DFT results

[DFT (PBEsol)] monoclinic In₂Sc₃AlN₆ (space group Pm): direction-averaged hole mass m_h (harmonic mean) = 0.425 m0, G_Hill = 125.4 GPa, VRH Young's modulus = 312.6 GPa, Voigt-Reuss-Hill Poisson ratio ν_VRH = 0.246, longitudinal sound velocity v_l (polycrystalline) = 7.968 km/s
[DFT-LDA] rhombohedral Al₂B₂P₃Sb (space group R3m): direction-averaged hole mass m_h (harmonic mean) = 0.302 m0
[DFT (PBEsol)] trigonal bismuth selenide (space group P31c), +2% biaxial strain in (101̄0), no Poisson relaxation: direction-averaged hole mass m_h (harmonic mean) = 0.389 m0, elastic strain energy = 3.687 meV/atom, mean biaxial stress (tension positive) = 1.008 GPa [lab value: unstrained Bi2Se3 (R-3m): hole mass 0.125 m_e]
[DFT (PBEsol)] rhombohedral Ge₅Si₂ (space group R3m), P = 1.5 GPa: direction-averaged hole mass m_h (harmonic mean) = 0.089 m0
[DFT (PBEsol)] SrPbW2O8 (space group I-4), on the lattice of BaSrW2O8: direction-averaged hole mass m_h (harmonic mean) = 2.825 m0
[r2SCAN meta-GGA] rhombohedral Sr₂SiGeH₁₂ (space group R3̄m), +2.4% biaxial strain in (0001), no Poisson relaxation (remark: doubtful): direction-averaged hole mass m_h (harmonic mean) = 0.768 m0
[r2SCAN meta-GGA] trigonal ZrTi₂Pt₃Si₃ (space group P3m1), -1% equibiaxial strain in (0001): direction-averaged hole mass m_h (harmonic mean) = 0.632 m0, elastic strain energy = 3.696 meV/atom, mean biaxial stress (tension positive) = -3.270 GPa
[rev-vdW-DF2] CO2-III (space group Cmce), at 8 GPa: direction-averaged hole mass m_h (harmonic mean) = 2.024 m0
[MVS] trigonal InGa₄AlN₆ (space group P3): direction-averaged hole mass m_h (harmonic mean) = 0.500 m0, median energy of optical transitions = 8.297 eV
[PBEsol+D3(BJ)] triclinic C₆H₄BrPO₂ (space group P1), P = 2 GPa (remark: doubtful): direction-averaged hole mass m_h (harmonic mean) = 2.350 m0
[DFT-LDA] monoclinic Ca₂Ti₂SnO₈ (space group C2/m), uniaxial ε_[001] = +3%, ε_⊥ = 0: direction-averaged hole mass m_h (harmonic mean) = 2.524 m0
[r2SCAN meta-GGA] gurimite (barium orthovanadate): direction-averaged hole mass m_h (harmonic mean) = 2.239 m0
[r²SCAN+D4] triclinic C₁₀H₆F₆N₂O₂ (space group P1̄), P = 2 GPa: direction-averaged hole mass m_h (harmonic mean) = 3.353 m0
[GLLB-SC] rhombohedral carbon ditelluride (space group R3̄m): direction-averaged hole mass m_h (harmonic mean) = 0.566 m0
[MGGAC] triclinic In₄Hf₂PbO₁₂ (space group P1) (remark: doubtful): direction-averaged hole mass m_h (harmonic mean) = 2.378 m0
[DFT (PBEsol)] Na4C4P3N (space group Amm2): direction-averaged hole mass m_h (harmonic mean) = 2.359 m0, total-energy difference E − E(ordered Fmm2) = -6.255 meV/atom
[WC] trigonal CsKTeSe (space group P3m1), uniaxially strained by -1.2% along [112̄0]: direction-averaged hole mass m_h (harmonic mean) = 1.804 m0
[LAK] monoclinic InAl₇P₂As₆ (space group Pm): direction-averaged hole mass m_h (harmonic mean) = 0.307 m0
[SCAN+rVV10] rhombohedral phosphorus (space group R3̄m), P = 2 GPa: direction-averaged hole mass m_h (harmonic mean) = 1.188 m0 [lab value: P (black phosphorus, Cmce) at ambient pressure: hole mass 0.146 m_e (single crystal, cyclotron mass, field perpendicular to bc plane, 1.3-3.2 meV, cyclotron resonance)]
[HSE06 hybrid DFT] tetragonal calcium titanate (space group I4/mcm), uniaxially strained by -1.5% along [110] (remark: doubtful): direction-averaged hole mass m_h (harmonic mean) = 1.723 m0
[optB86b-vdW] tetragonal Na₂TlNbO₄ (space group I4̄2m), +1% equibiaxial strain in (110): direction-averaged hole mass m_h (harmonic mean) = 2.870 m0
[DFT (PBEsol)] chalcopyrite-type CuPN₂: direction-averaged hole mass m_h (harmonic mean) = 1.741 m0, median energy of optical transitions = 7.276 eV
[r2SCAN meta-GGA] orthorhombic Cu₂SiSe₃ (space group Cmc2₁): direction-averaged hole mass m_h (harmonic mean) = 0.668 m0, median energy of optical transitions = 4.100 eV
[TASK] Si2N2O (space group Cmc21), +1.2% shear strain between [100] and [010]: direction-averaged hole mass m_h (harmonic mean) = 2.113 m0
[r²SCAN-L] Sr3Ti2O7 (space group Imm2), on the lattice of Ca3Ti2O7: direction-averaged hole mass m_h (harmonic mean) = 1.414 m0
[OFR2] InGaN2 (space group P-3m1), on the lattice of InAlN2: direction-averaged hole mass m_h (harmonic mean) = 0.610 m0
[AM05] monoclinic cadmium metasilicate (remark: doubtful): direction-averaged hole mass m_h (harmonic mean) = 3.698 m0
[DFT-LDA] perovskite potassium tantalate (remark: doubtful): direction-averaged hole mass m_h (harmonic mean) = 1.396 m0
[r2SCAN meta-GGA] monoclinic Zr₄Pt₄SnGeSi₂ (space group Pm): direction-averaged hole mass m_h (harmonic mean) = 0.465 m0
[r2SCAN meta-GGA] monoclinic SrCaSnPbTe₄ (space group P2/m), uniaxial ε_[010] = +3%, ε_⊥ = 0: direction-averaged hole mass m_h (harmonic mean) = 0.318 m0
[SG4] Na2SiS3 (space group C2/m) (remark: doubtful): direction-averaged hole mass m_h (harmonic mean) = 1.524 m0
[mBJ] pyrochlore Lu₂Pt₂O₇, -2.4% equibiaxial strain in (111): direction-averaged hole mass m_h (harmonic mean) = 1.804 m0